Simulation summary

Crystal & Symmetry & Method & Remark & Surface formation energy [J/m2] \\
\hline
(112) CoFe3Ga surface & Cm, no. 8 & r2SCAN & - & 2.11 \\
(112) kesterite BeCu2Se4Sn surface & - & r2SCAN & may be polar & 0.46 \\